## AlReSi (Cmcm, orthorhombic)
r2SCAN meta-GGA results
D_calc: 9.93 g/cm^3
energy above the lowest-energy combination of other phases: 50 meV atom⁻¹
cohesive energy: 5.74 eV per atom

## Sr3Rb6P4S16 (I-4c2, tetragonal)
r2SCAN+rVV10 results
D_calc: 2.96 g/cm^3
energy above the lowest-energy combination of other phases: 80 meV atom⁻¹
cohesive energy: 3.82 eV per atom

## CmS (Fm-3m)
r2SCAN meta-GGA results
D_calc: 10.40 g/cm^3
energy above the lowest-energy combination of other phases: -99 meV atom⁻¹
cohesive energy: 5.51 eV per atom
density of states at the Fermi level: 0.48 per eV per atom

## La2Ru2Rh (Cmce)
r2SCAN+rVV10 results
D_calc: 8.96 g/cm^3
energy above the lowest-energy combination of other phases: 118 meV atom⁻¹
cohesive energy: 5.82 eV per atom
density of states at the Fermi level: 0.82 per eV per atom

## Pb3Pt (R-3, rhombohedral)
r2SCAN meta-GGA results
D_calc: 12.21 g/cm^3
energy above the lowest-energy combination of other phases: 69 meV atom⁻¹
cohesive energy: 3.66 eV per atom
density of states at the Fermi level: 0.58 per eV per atom

## Al2Ba (Fd-3m, cubic)
r2SCAN meta-GGA results
D_calc: 4.13 g/cm^3
energy above the lowest-energy combination of other phases: 60 meV atom⁻¹
cohesive energy: 3.31 eV per atom
density of states at the Fermi level: 0.52 per eV per atom

## chalcopyrite SnBeAs2
r2SCAN+rVV10 results
D_calc: 5.24 g/cm^3
energy above the lowest-energy combination of other phases: -77 meV atom⁻¹
cohesive energy: 3.62 eV per atom

## RbGeBr3 (P21/m, monoclinic)
r2SCAN+rVV10 results
D_calc: 3.91 g/cm^3
energy above the lowest-energy combination of other phases: -5 meV atom⁻¹
cohesive energy: 3.05 eV per atom

## Fe2NiAs2Te4 (P21/c, monoclinic)
r2SCAN+rVV10 results
D_calc: 7.91 g/cm^3
energy above the lowest-energy combination of other phases: 55 meV atom⁻¹
cohesive energy: 3.56 eV per atom

## AgCa26S27 (I4/mmm, tetragonal)
r2SCAN meta-GGA results
D_calc: 2.70 g/cm^3
energy above the lowest-energy combination of other phases: 21 meV atom⁻¹
cohesive energy: 4.89 eV per atom

## Na3KO2 (Pn-3m, cubic)
r2SCAN meta-GGA results
D_calc: 2.40 g/cm^3
energy above the lowest-energy combination of other phases: 88 meV atom⁻¹
cohesive energy: 2.85 eV per atom

## Pd7Zr3 (Pmmm, orthorhombic), spin-unpolarized
r2SCAN meta-GGA results
D_calc: 10.29 g/cm^3
cohesive energy: 5.33 eV per atom
density of states at the Fermi level: 0.472 per eV per atom

## Ni4ZrAs2 (P42/mnm, tetragonal)
r2SCAN meta-GGA results
D_calc: 8.58 g/cm^3
energy above the lowest-energy combination of other phases: -15 meV atom⁻¹
cohesive energy: 4.86 eV per atom
density of states at the Fermi level: 0.74 per eV per atom

## MgLi2Cl4 (Imma, orthorhombic)
r2SCAN meta-GGA results
D_calc: 2.12 g/cm^3
energy above the lowest-energy combination of other phases: -3 meV atom⁻¹
cohesive energy: 3.55 eV per atom

## Cu8Ir (P-31m, trigonal)
r2SCAN meta-GGA results
D_calc: 10.90 g/cm^3
cohesive energy: 4.21 eV per atom
density of states at the Fermi level: 0.44 per eV per atom

## AlW (P4/nmm, tetragonal)
DFT (PBE) results
D_calc: 11.22 g/cm^3
energy above the lowest-energy combination of other phases: 22 meV atom⁻¹
cohesive energy: 6.01 eV per atom
density of states at the Fermi level: 0.45 per eV per atom